First-principles data

gaseous MoCp(OMe)2⁺, singlet, cation of: (cyclopentadienyl)dimethoxomolybdenum | B2GP-PLYP-D3(BJ)//ωB97X-D3(BJ) | electronic energy of the triplet state with respect to the singlet state 0.40 eV
gaseous PI3, name: phosphorus triiodide | ωB97M-V without VV10//ωB97X-D3(BJ) | permanent dipole moment (PDM) 0.04 D
second transition state in the aqueous cleavage of the Si-O bond of SiH(OH)2-OSiH3 (a cluster model of hydrogen silsesquioxane) by water (helped by H3PO4), 3 further explicit waters, etchant at 1 mol/L, associative path; at this point: H transfer | ωB97M-V/SMD//B3LYP-D4 | bond order (Wiberg) of the Si–O linkage to the departing fragment 0.49 | central Si atomic charge (IAO) 1.62 e | intrinsic atomic orbital (IAO) charge of the departing oxygen -1.00 e
ZnO [P63mc], WZ, (10-11)[-12-10] shear loading, other σij = 0 | DFT (r2SCAN) | lowest vibrational frequency of a small supercell strained 24.5% in shear (rigid translations removed, imaginary shown as negative) 1.86 THz